Computed values

Formula	Symmetry	Functional	ΔE_f [eV/atom]
monoclinic Hg2SCN	No. 12	r2SCAN+D4	0.2
hexagonal Th3Ge3BH2	No. 189	r²SCAN	-0.6
cubic TaRu3H	No. 221	r²SCAN	-0.2
elpasolite K2NaCoF6	-	r2SCAN+rVV10	-2.8
orthorhombic InAlSe3	No. 36	r2SCAN+rVV10	-0.8
orthorhombic TlPb2BiTe4	No. 65	r2SCAN+rVV10	-0.4
orthorhombic SrCu2O3	No. 65	rev-vdW-DF2	-1.5
K2NbSbO6	I4/mmm	HSE06	-2.1
monoclinic RbNaTiSe3	No. 15	r2SCAN+rVV10	-1.4
orthorhombic Rb2ZrAs2	No. 72	r2SCAN+rVV10	-0.8
triclinic CuInSi4As4	No. 1	HSE06	-0.1
rhombohedral NaNbS2	No. 160	r2SCAN+rVV10	-1.4
orthorhombic perovskite LaGaO3	-	HSE06	-2.8
orthorhombic LuScS2	No. 59	r²SCAN	-2.1
rhombohedral Ag2PbSeI2	No. 160	r²SCAN	-0.4
orthorhombic LiAu3Al4Ge	No. 44	PBEsol	-0.4